copper(II) tantalate (Imm2), Nb replacing Ta (NbTa), 1 in 8 by MACE-MPA-0 (machine-learned potential) => substitution energy 1.08 eV
neptunium (Pnma) by PBEsol => mean density of states in a window of roughly ±0.2 eV centred on E_F 2.078 states/eV per atom
Mg2CrCo3S8 (R-3m), Sn substituting for Co, 1 in 6 by LDA (remark: not the ground state) => net spin magnetisation per cell 5.001 Bohr magnetons, max. atomic spin moment m_s 2.726 Bohr magnetons
HfSn2GeO8 (Cmmm), (100) surface, 9.9 Å film by optB86b-vdW => ionisation energy 7.12 eV
InGa4Al2N7 (Cm), neutral N vacancy (VN) (site 3 of 7), 42-atom cell by TASK (remark: doubtful) => net spin magnetisation per cell 1 Bohr magnetons
AgZnPSO3 (P1) by PBEsol (remark: doubtful) => harmonic mean of the directional hole effective masses 2.185 mₑ
Ba3Zn2P4(010) surface (C2/m), 6.5 Å film by HSE06 (remark: doubtful: the gap is so narrow that the bands may be crossed or inverted) => calculated direct band gap 0.079 eV
La2Rh(11-20) surface (R-3m), 8.5 Å film by r2SCAN => workfunction 2.90 eV
Ta4IrCo (P4/mcc), (101) surface, 5.9 Å film by HSE06 => workfunction 4.31 eV
Ag2Al (Cm), neutral Al vacancy (VAl) (site 1 of 2), 36-atom cell, Al-rich by HSE06 (remark: doubtful: it includes the strain energy of another functional's geometry) => energy of formation 0.88 eV
Ga6P3As2Sb (Cm), neutral As vacancy (VAs) (site 1 of 2), 36-atom cell by mBEEF => calculated ε(lowest unoccupied) − ε(highest occupied) 0.000 eV
Al3B2As5 (Imm2) by HSE06 => calculated direct band gap 1.464 eV
CrPd3Cu3, (0001) film, about 11 Å thick (on the ordered crystal's own axes), with Mn for the outermost Cr by PBEsol => average nearest-neighbor distance 2.547 Å, thickness between the outermost atoms 8.797 Å, distance from a substituted site to the nearest host atom in the film 2.544 Å
Sc3CoRh2Pt6 (C2/m) by SOGGA11 => formation enthalpy -0.87 eV/atom
TiVGe (I4/mmm), neutral Ge vacancy (Vac_Ge), 30-atom cell by HSE06 => mean density of states in a window of roughly ±0.4 eV centred on E_F 0.470 states/eV per atom
strontium hydride fluoride(100) surface (P4/nmm), 14.3 Å film by PBEsol => calculated direct band gap 2.883 eV